Simulation summary

quaternary Heusler MnCoNiSn; PBE; formation energy: -0.08 eV atom⁻¹
RhGe2 (rhodium germanide) (#140), no spin; r2SCAN; formation energy: -0.25 eV atom⁻¹
Ba3Gd2Sc2O9 (barium gadolinium scandium oxide) (#146); PBE; formation energy: -3.14 eV atom⁻¹
Ba2HgWO6 (barium mercury tungsten oxide) (#148); HSEsol; formation energy: -2.29 eV atom⁻¹